Calculated properties

Crystal & Space group & Case & Theory & Remark & Calculated energy band gap [eV] & measured \\
\hline
zinc-blende indium monoantimonide & F$\bar{4}$3m, No. 216 & - & r2SCAN & doubtful: the gap is so narrow that the bands may be crossed or inverted & 0.02 & band gap 0.18 eV (cubic, 300 K) \\
RhLiNa$_2$H$_6$ & P$\bar{3}$m1, No. 164 & - & HSE06 & - & 3.94 & - \\
In$_3$PSb$_2$ & Pmm2, No. 25 & - & LDA & - & 0.00 & - \\
TiBa$_2$LiO$_6$ & Fm$\bar{3}$m, No. 225 & on the lattice of LiBa2RuO6 & r²SCAN+rVV10 & - & 0.00 & - \\
AlYAs$_2$ & P3m1, No. 156 & - & HSE06@PBE & - & 1.52 & - \\
ZnAuMg & Imma, No. 74 & - & optB86b-vdW & - & 0.00 & - \\
strontium oxyorthosilicate & P$\bar{4}$3m, No. 215 & on the lattice of Ba3SiO5 & evGW0@r²SCAN & - & 4.75 & - \\
Na2ThSnS4 & P2/m & - & vdW-DF-cx & - & 1.34 & - \\
Al$_2$InNAs$_2$ & P3m1, No. 156 & +3% biaxial strain in the (0001) plane & SCAN0 & - & 1.03 & - \\
Zn$_2$CdSSe$_2$ & Cm, No. 8 & - & PBEsol & - & 1.00 & - \\
ordered Ga$_{0.75}$Al$_{0.25}$As$_{0.25}$Sb$_{0.5}$P$_{0.25}$ & Pm, No. 6 & - & HSEsol & - & 0.94 & - \\
AuAgCl6 & R-3 & -1% biaxial strain in the (0001) plane & N12 & - & 0.50 & - \\
BeTe & F-43m & +0.75% shear strain between [110] and [001] & HSE06 & - & 2.64 & unstrained BeTe (F-43m): band gap 2.8 eV (indirect) \\
Al$_2$CuAg & Pmm2, No. 25 & - & r²SCAN+rVV10 & - & 0.00 & - \\
NiIn2 & Fm-3m & -1% biaxial strain in the (001) plane & r2SCAN & - & 0.00 & - \\
ZnCu$_2$SiSe$_2$Te$_2$ & Fmm2, No. 42 & - & SCAN & - & 0.38 & - \\
Hf2N2S & Immm & -1.2% uniaxial strain along [010] & HSE06 & - & 3.19 & - \\
NbBiSn$_2$O$_6$ & R3, No. 146 & - & N12-SX & - & 2.79 & - \\
ZnCd3S2Se2 & Cm & - & optB86b-vdW & - & 0.81 & - \\
Cs2SiCl6 & Fm-3m & - & HSE06 & - & 4.73 & - \\
ordered AlP$_{0.5}$Sb$_{0.5}$ & Cm, No. 8 & - & LDA & - & 0.76 & - \\
ZrSc$_2$MgO$_6$ & R3, No. 146 & - & PBEsol & - & 4.38 & - \\
Zn2GeO4 & Cmmm & on the lattice of Zn2SnO4 & HSE06 & - & 2.24 & unstrained Zn2GeO4 (R-3): band gap 4.9 eV (300 K) \\
H$_6$O$_2$ICl & R3m, No. 160 & -2% biaxial strain in the (0001) plane & rVV10 & - & 4.04 & - \\